1. silicon-doped InAlP2 (P-4m2) containing 3.4×10²⁰ cm⁻³ of substitutional Si_Al (3.12% of that sublattice), long-range-ordered alloy, regularly spaced neutral dopants, constrained to the pristine r2SCAN cell, no SO coupling: TASK on r²SCAN geometries (remark: the same calculation in HSE06 missed its lab check; the band edge that is followed isn't the host's outermost in this method) calculated energy gap change due to doping, between the band edges of host character -0.064 eV
2. ZnO in the P63mc structure containing 5.9×10²⁰ beryllium impurities per cubic centimeter on 1.39% of the zinc lattice positions, neutral dopants in a periodic supercell, undoped r2SCAN lattice parameters, without SOC: LAK on r²SCAN geometries (remark: the same calculation in HSE06 missed its lab check) calculated energy gap change due to doping, between the band edges of host character 0.030 eV
3. anatase TiO2 (I41/amd) with Zr/(Zr+Ti) = 6.25% (1.8×10²¹ cm⁻³), neutral dopants in a periodic supercell, undoped r2SCAN lattice parameters, without SOC: r²SCAN (remark: the same calculation in HSE06 missed its lab check) calculated energy gap change due to doping, between the band edges of host character 0.052 eV
4. substitutionally Ta-doped Zn2SnO4 (P4122) (25% of Sn sites, 3.1×10²¹ cm⁻³), neutral dopants in a periodic supercell, undoped r2SCAN lattice parameters, without SOC: TASK on r²SCAN geometries (remark: the same calculation in HSE06 missed its lab check; dopant states pin the Fermi level, so the carrier count is an estimate) calculated energy gap change due to doping, between the band edges of host character 0.242 eV
5. Si-doped BAs (F-43m, 6.25% of As sites substituted, 2.3×10²¹ cm⁻³), neutral dopants in a periodic supercell, undoped r2SCAN lattice parameters, without SOC: TASK on r²SCAN geometries (remark: the same calculation in HSE06 missed its lab check) calculated energy gap change due to doping, between the band edges of host character -0.087 eV
6. Ge (Fd-3m) doped with 1.56 at.% substitutional V (6.8×10²⁰ cm⁻³), periodic dopants in charge state q = 0, undoped lattice parameters from r2SCAN, w/o SOC, CB edge taken as Ec(L): TASK on r²SCAN geometries (remark: the same calculation in HSE06 missed its lab check; the band edge that is followed isn't the host's outermost in this method) calculated energy gap change due to doping, between the band edges of host character 0.184 eV
7. chlorine-doped rutile GeO2 (P42/mnm), 3.12% O-site substitution, 2.2×10²¹ cm⁻³, neutral dopants in a periodic supercell, undoped r2SCAN lattice parameters, without SOC: LAK on r²SCAN geometries (remark: the same calculation in HSE06 missed its lab check) calculated energy gap change due to doping, between the band edges of host character -0.014 eV
8. nitrogen-doped Si3Ge (P-4m2) containing 3.8×10²⁰ cm⁻³ of substitutional N_Si (1.04% of that sublattice), ordered alloy, q = 0 dopants in a periodic supercell, 4 Si first neighbours, undoped-host r2SCAN lattice parameters, site symmetry Cs, scalar-relativistic: r²SCAN (remark: not checked against measurements; another form is close in energy, and other methods may prefer it; other states lie between the host-like edges) calculated energy gap change due to doping, between the band edges of host character 0.020 eV
9. Cd-substituted InAlP2 (P-4m2, 12.5% of the Al sublattice, dopant concentration 1.4×10²¹ cm⁻³), long-range-ordered alloy, regularly spaced neutral dopants, constrained to the pristine r2SCAN cell, no SO coupling: LAK on r²SCAN geometries (remark: the same calculation in HSE06 missed its lab check) calculated energy gap change due to doping, between the band edges of host character -0.021 eV
10. MgZnO2 (Pmc21) with Ge on 3.12% of the Mg sites (6.6×10²⁰ cm⁻³), ordered alloy, periodic array of neutral dopants, at the undoped r2SCAN lattice, no spin-orbit coupling: r²SCAN (remark: not checked against measurements; other states lie between the host-like edges) calculated energy gap change due to doping, between the band edges of host character 0.246 eV
11. Br-doped ZnSe (F-43m, 6.25% of Se sites substituted, 1.4×10²¹ cm⁻³), neutral dopants in a periodic supercell, undoped r2SCAN lattice parameters, without SOC: TASK on r²SCAN geometries (remark: the same calculation in HSE06 missed its lab check) calculated energy gap change due to doping, between the band edges of host character -0.035 eV
12. HfS2 (P-3m1) with P on 1.04% of the S sites (3.1×10²⁰ cm⁻³), bulk layered material, ordered neutral dopants, lattice constants fixed at pristine r2SCAN+rVV10 values, SOC neglected: TASK on r²SCAN+rVV10 geometries (remark: not checked against measurements; other states lie between the host-like edges) calculated energy gap change due to doping, between the band edges of host character -0.014 eV
13. AlAs (F-43m) with S on 6.25% of the As sites (1.4×10²¹ cm⁻³), periodic array of neutral dopants, at the undoped r2SCAN lattice, no spin-orbit coupling: r²SCAN (remark: the same calculation in HSE06 missed its lab check) calculated energy gap change due to doping, between the band edges of host character 0.036 eV
14. α-Ga2O3:H (R-3c) with H_O on 2.08% of O sites, 1.3×10²¹ cm⁻³, neutral dopants in a periodic supercell, undoped r2SCAN lattice parameters, without SOC: LAK on r²SCAN geometries (remark: the same calculation in HSE06 missed its lab check) calculated energy gap change due to doping, between the band edges of host character 0.177 eV
15. heavily Pb-doped 4H-SiC (P6_3mc) with 2.78% substitution on the C sublattice (1.3×10²¹ cm⁻³), periodic neutral impurity centers of 3m symmetry, hexagonal site with a first shell of 4 Si, pristine r2SCAN lattice vectors, non-SOC calculation: LAK on r²SCAN geometries (remark: the same calculation in HSE06 missed its lab check; another form is close in energy, and other methods may prefer it; other states lie between the host-like edges) calculated energy gap change due to doping, between the band edges of host character 0.096 eV
16. Ta-doped HfS2 (P3̅m1), 4.17% Ta_Hf, 6.2×10²⁰ cm⁻³, bulk layered host, neutral dopants in periodic supercell geometry, lattice held at undoped r2SCAN+rVV10 values, site sym. -3m, w/o SOC: TASK on r²SCAN+rVV10 geometries (remark: not checked against measurements; another form is close in energy, and other methods may prefer it; other states lie between the host-like edges) calculated energy gap change due to doping, between the band edges of host character -0.049 eV
17. rutile-phase GeO2 (space group P42/mnm) with 2.08% of the Ge atoms replaced by Sb (7.5×10²⁰ cm⁻³), neutral dopants in a periodic supercell, undoped r2SCAN lattice parameters, without SOC: TASK on r²SCAN geometries (remark: the same calculation in HSE06 missed its lab check) calculated energy gap change due to doping, between the band edges of host character -0.058 eV
18. 2H-WSe2 (P63/mmc) with Sb on 6.25% of the Se sites (2.0×10²¹ cm⁻³), bulk layered crystal, periodic array of neutral dopants, at the undoped r2SCAN+rVV10 lattice, no spin-orbit coupling: HSE06 on r²SCAN+rVV10 geometries (remark: this method missed its lab check) calculated energy gap change due to doping, between the band edges of host character -0.156 eV
19. GaAs (F-43m) with Hg replacing 3.12% of the Ga atoms (6.9×10²⁰ cm⁻³), neutral dopants in a periodic supercell, undoped r2SCAN lattice parameters, without SOC: r²SCAN (remark: the same calculation in HSE06 missed its lab check) calculated energy gap change due to doping, between the band edges of host character -0.106 eV
20. 2H-MoTe2 (P63/mmc) with C on 2.08% of the Te sites (5.4×10²⁰ cm⁻³), bulk layered crystal, periodic array of neutral dopants, at the undoped r2SCAN+rVV10 lattice, no spin-orbit coupling: TASK on r²SCAN+rVV10 geometries (remark: not checked against measurements; other states lie between the host-like edges) calculated energy gap change due to doping, between the band edges of host character 0.096 eV
21. diamond (Fd-3m) with N on 3.12% of the C sites (5.5×10²¹ cm⁻³), periodic array of neutral dopants, at the undoped r2SCAN lattice, site symmetry 3m, no spin-orbit coupling: LAK on r²SCAN geometries (remark: not checked against measurements; other states lie between the host-like edges) calculated energy gap change due to doping, between the band edges of host character -0.163 eV
22. AlAs (F-43m) with Cd replacing 3.12% of the Al atoms (6.8×10²⁰ cm⁻³), neutral dopants in a periodic supercell, undoped r2SCAN lattice parameters, without SOC: HSE06 on r²SCAN geometries (remark: this method missed its lab check) calculated energy gap change due to doping, between the band edges of host character -0.105 eV
23. Mg-substituted InAlP2 (P-4m2, 12.5% of the In sublattice, dopant concentration 1.4×10²¹ cm⁻³), long-range-ordered alloy, regularly spaced neutral dopants, constrained to the pristine r2SCAN cell, no SO coupling: TASK on r²SCAN geometries (remark: the same calculation in HSE06 missed its lab check; the band edge that is followed isn't the host's outermost in this method) calculated energy gap change due to doping, between the band edges of host character 0.054 eV
24. InSb (F-43m) with Bi replacing 3.12% of the Sb atoms (4.5×10²⁰ cm⁻³), non-SOC calculation, ordered array of charge-neutral dopants, undoped r2SCAN+rVV10 cell parameters: r²SCAN (remark: the same calculation in HSE06 missed its lab check) calculated energy gap change due to doping, between the band edges of host character -0.040 eV
25. 2H-WSe2 (P63/mmc) with Si on 2.08% of the Se sites (6.7×10²⁰ cm⁻³), bulk layered crystal, periodic array of neutral dopants, at the undoped r2SCAN+rVV10 lattice, no spin-orbit coupling: TASK on r²SCAN+rVV10 geometries (remark: not checked against measurements; other states lie between the host-like edges) calculated energy gap change due to doping, between the band edges of host character 0.082 eV
26. InP (F-43m) with Zr on 3.12% of the In sites (6.1×10²⁰ cm⁻³), periodic array of neutral dopants, at the undoped r2SCAN+rVV10 lattice, site symmetry -42m, no spin-orbit coupling: TASK on r²SCAN geometries (remark: the same calculation in HSE06 missed its lab check; another form is close in energy, and other methods may prefer it; other states lie between the host-like edges) calculated energy gap change due to doping, between the band edges of host character 0.143 eV
27. Bi-doped diamond (Fd-3m) with [Bi] = 1.4×10²¹ cm⁻³ (0.781 at.% on C sites), neutral dopants in a periodic supercell, undoped r2SCAN lattice parameters, without SOC: r²SCAN (remark: not checked against measurements; its carriers are neither clearly free nor bound) calculated energy gap change due to doping, between the band edges of host character -0.304 eV
28. GaP (F-43m) with Tl on 3.12% of the Ga sites (7.7×10²⁰ cm⁻³), periodic array of neutral dopants, at the undoped r2SCAN lattice, no spin-orbit coupling: LAK on r²SCAN geometries (remark: the same calculation in HSE06 missed its lab check) calculated energy gap change due to doping, between the band edges of host character -0.044 eV